First-principles data

[r2SCAN] KAuO (I4/mmm): hole mass (harmonic mean over directions) = 3.675 m_e
[mTASK] BaB2C2 (I4/mcm): hole mass (harmonic mean over directions) = 0.630 m_e
[LDA] monoclinic GaAl2PO7 (Cm, No. 8) (remark: doubtful): hole mass (harmonic mean over directions) = 3.382 m_e
[PBEsol] GaZrCN (R3m): hole mass (harmonic mean over directions) = 0.285 m_e
[PBEsol+D3] tetragonal Cs2SiCl5Br (I4mm, No. 107): hole mass (harmonic mean over directions) = 1.369 m_e
[r2SCAN] Ba2HfZrN4 (I-4): hole mass (harmonic mean over directions) = 0.844 m_e, highest zone-centre vibration of the computed cell = 801.2 cm⁻¹, energy of mixing from BaZrN2 and BaHfN2 in the I-42d structure = 0.543 meV/atom
[PBEsol] orthorhombic Lu2S2Te (Immm, No. 71): hole mass (harmonic mean over directions) = 0.292 m_e, shear modulus (Hill average) = 28.15 GPa, Young's modulus (Hill average) = 71.34 GPa, Poisson's ratio (Hill average) = 0.267, longitudinal speed of sound in a polycrystal = 3.659 km/s
[LDA] monoclinic MgCu2SiSe2Te2 (C2, No. 5): hole mass (harmonic mean over directions) = 0.269 m_e
[r2SCAN+D4] orthorhombic Al2S2BrI (Pmm2, No. 25) (remark: doubtful): hole mass (harmonic mean over directions) = 0.486 m_e
[r2SCAN] monoclinic Zn3MgSTe3 (Pm, No. 6): hole mass (harmonic mean over directions) = 0.291 m_e
[LDA] trigonal AuLaMgP2 (P3m1, No. 156): hole mass (harmonic mean over directions) = 0.293 m_e, shear modulus (Hill average) = 43.32 GPa, Young's modulus (Hill average) = 112.1 GPa, elastic constant C11 = 168.8 GPa, elastic constant C12 = 55.65 GPa
[MVS] cubic PdYLiSi (F-43m, No. 216): hole mass (harmonic mean over directions) = 0.200 m_e
[LDA (VWN)] rhombohedral BiRbSe2 (R-3m, No. 166) (remark: doubtful): hole mass (harmonic mean over directions) = 0.761 m_e
[mTASK] NaMgHgSb (F-43m): hole mass (harmonic mean over directions) = 0.163 m_e
[r2SCAN] cubic RhIr3Ti4Sb4 (P-43m, No. 215): hole mass (harmonic mean over directions) = 0.573 m_e, shear modulus (Hill average) = 69.34 GPa, Young's modulus (Hill average) = 182.9 GPa, highest zone-centre vibration of the computed cell = 284.1 cm⁻¹, energy of mixing from TiRhSb and TiIrSb in the F-43m structure = 0.311 meV/atom, Poisson's ratio (Hill average) = 0.319
[PBEsol] Y2In2SeS5 (P1) (remark: doubtful): hole mass (harmonic mean over directions) = 0.958 m_e
[r2SCAN] InAl2P2As (Imm2) (remark: doubtful): hole mass (harmonic mean over directions) = 0.536 m_e
[SCAN] cubic TiAu3NaTe4 (P-43m, No. 215): hole mass (harmonic mean over directions) = 0.269 m_e
[PBEsol] Sr5Te4Se (C2/m): hole mass (harmonic mean over directions) = 0.345 m_e, shear modulus (Hill average) = 23.00 GPa, Young's modulus (Hill average) = 57.21 GPa, highest zone-centre vibration of the computed cell = 144.2 cm⁻¹, Poisson's ratio (Hill average) = 0.243, longitudinal speed of sound in a polycrystal = 3.716 km/s
[r2SCAN] NaVOBr3Cl (P1) (remark: doubtful): hole mass (harmonic mean over directions) = 1.366 m_e
[BLYP+U] hexagonal CoAuS2 (P63/mmc, No. 194): hole mass (harmonic mean over directions) = 0.618 m_e
[r2SCAN+D3(BJ)] cubic AuSr2P (Fm-3m, No. 225): hole mass (harmonic mean over directions) = 0.179 m_e
[TM] tetragonal MgLiCsS2 (I-4m2, No. 119): hole mass (harmonic mean over directions) = 1.593 m_e
[r2SCAN+D3(BJ)-ATM] Zn4S2SeTe (P-4m2) (remark: doubtful): hole mass (harmonic mean over directions) = 0.335 m_e
[LDA] trigonal CaSrNI (P-3m1, No. 164) (remark: doubtful): hole mass (harmonic mean over directions) = 3.956 m_e
[LDA] rhombohedral InScS2 (R-3m, No. 166): hole mass (harmonic mean over directions) = 0.280 m_e
[SOGGA11] SrCa2O3 (P-3m1): hole mass (harmonic mean over directions) = 0.922 m_e, shear modulus (Hill average) = 56.40 GPa, Young's modulus (Hill average) = 136.7 GPa, elastic constant C11 = 155.1 GPa, elastic constant C12 = 43.25 GPa
[r2SCAN] orthorhombic WScN3 (Ama2, No. 40): hole mass (harmonic mean over directions) = 0.751 m_e
[r2SCAN+rVV10] monoclinic Ni3CoF4Br4 (Cm, No. 8) (remark: not the ground state; doubtful): hole mass (harmonic mean over directions) = 4.622 m_e
[r2SCAN+SOC] trigonal Na2K3RbSb2 (P3m1, No. 156): hole mass (harmonic mean over directions) = 0.705 m_e
[PBEsol] trigonal YCu2ScO4 (P-3m1, No. 164) (remark: doubtful): hole mass (harmonic mean over directions) = 1.832 m_e
[PBEsol] monoclinic ordered Ba0.5Ca0.5S2 (P2/c, No. 13): hole mass (harmonic mean over directions) = 0.646 m_e, shear modulus (Hill average) = 16.51 GPa, Young's modulus (Hill average) = 43.88 GPa, highest zone-centre vibration of the computed cell = 453.0 cm⁻¹, Poisson's ratio (Hill average) = 0.329, longitudinal speed of sound in a polycrystal = 4.408 km/s